Computed values

Crystal; Symmetry; System; Method; Result; observed
tetragonal Ba2IrH5; I4mm; -; PBEsol; V/N 15.8 Å³ per atom; -
tetragonal TiCuAl4; P4/mmm; -; PBEsol; K_0 89 GPa; -
trigonal ZrSn2S3Se3; P3m1; under uniaxial strain of +1.5% in the [11-20] direction, other dimensions fixed; r2SCAN+D3(BJ)-ATM; calculated E_g (direct) 1.543 eV; -
monoclinic FeTaTe3; P21/m; -; rVV10; formation energy from the elements -0.17 eV/atom; -
trigonal Ca2IrZn6; P-3m1; -; r²SCAN; electron-phonon resistivity at 300 K 20.1 μΩ·cm; -
tetragonal MoPt2Co; P4/mmm; -; HSE12s; "mean density of states in a window of roughly ±0.2 eV centred on E_F 0.322 states/eV per atom; spin polarisation in the vicinity of the Fermi level -2.48 %; largest local spin magnetic moment μ_spin 2.615 μB"; -
tetragonal CuHf2As3; P-4m2; lattice fixed to that of CuHf2Sb3; HSE06; frequency of the lowest Γ-point optical mode (negative values denote imaginary frequencies) 39.30 cm^-1; -
orthorhombic Ir3WO8; Immm; -; HSE06; formation energy from the elements -1.12 eV/atom; -
rhombohedral SrCaTi2O6; R3; -; PBEsol; static dielectric constant κ 18.2; Sr0.5Ca0.5TiO3 (alloy): static permittivity = 236 (ceramic, at 1.2 GHz)
hexagonal Mg3N2; P63/mmc; -; r²SCAN; formation energy from the elements -0.85 eV/atom; Mg3N2 (cubic, Ia-3): formation enthalpy = -461 kJ/mol
rhombohedral LaCuAs2; R-3m; -; r²SCAN; "mean density of states in a window of roughly ±0.2 eV centred on E_F 0.488 states/eV per atom; single-crystal elastic constant C11 100.2 GPa; single-crystal elastic constant C12 103.4 GPa; single-crystal elastic constant C13 45.40 GPa; single-crystal elastic constant C33 148.9 GPa; single-crystal elastic constant C44 -39.82 GPa"; -
cubic Sr3HgF8; Pm-3m; -; TASK; average electron effective mass 1.08 m_0; -
trigonal In4N3P; P3m1; -; AM05; mean density of states in a window of roughly ±0.2 eV centred on E_F 0.088 states/eV per atom; -
tetragonal Cr2In; I4/mmm; -; HSE06; "mean density of states in a window of roughly ±0.2 eV centred on E_F 0.470 states/eV per atom; mean Fermi velocity ⟨v_F⟩ 5.236 10⁵ m/s; Voigt–Reuss–Hill shear modulus 110.8 GPa; Hill Young's modulus E_H 275.4 GPa; single-crystal elastic constant C11 348.3 GPa; single-crystal elastic constant C12 100.2 GPa"; -
trigonal Y3SeS2; P-3m1; -; HSE06; V/N 21.8 Å³ per atom; -
CaTi2O4-type MgAl2O4; -; under uniaxial strain of +2.25% in the [100] direction, other dimensions fixed; r²SCAN; static dielectric constant κ 16.5; unstrained MgAl2O4 (spinel, Fd-3m): static permittivity = 8 (298 K, at 1 MHz)